According to r2SCAN+rVV10, perovskite SrZrO3 with 1 Al for Zr and 1 F for O in 8 formula units (lowest arrangement found, stress-free, space group P1) (remark: not checked against measurements) has a fractional contribution of oxygen to the valence band edge of 0.95, a fraction of Zr character at the bottom of the conduction band of 0.85, a fraction of Sr character at the bottom of the conduction band of 0.08 and a fraction of O character at the bottom of the conduction band of 0.07. At the ωB97M-V/SMD//B3LYP-D4 level, aqueous HF + H3O⁺ + ScCl2(H2O)-NHSc(OH)2(H2O) (ScN cluster model), intermediate of Sc-N bond cleavage (3 further explicit waters, etchant at 1 mol/L, its parts already together, a path on which the metal first binds the new group; at this point: with the bond whole and a new group other than water on the metal) shows a Sc-N WBO (bond to leaving group) of 0.47, an IAO net charge q(Sc) of the central atom of 1.20 e, a leaving N atom charge (IAO) of -0.99 e and a Wiberg bond index of the newly formed Sc–F bond of 0.52. According to DFT (r2SCAN), Br_i in titanium disilicide (space group #63) (Br on the Si site with the host atom pushed off it, p(HBr) = p(H2) = 1 bar, assuming no compound formation) (remark: not checked against measurements; the lowest interstitial has a host atom off its site, which may take a high barrier to reach) has a log10 of the bromine solubility (atoms per host atom) at 100 °C of -111.9, a log10 of the bromine solubility (atoms per host atom) at 400 °C of -64.3 and a log10 of the bromine solubility (atoms per host atom) at 800 °C of -42.2. At the DFT (PBEsol) level, an individual Al atom on an uncovered GaAs(110) substrate (remark: the same calculation in r2SCAN+rVV10 missed its lab check on metal adatoms) shows an Eb of the adatom relative to the free atom (negative = bound) of -2.522 eV.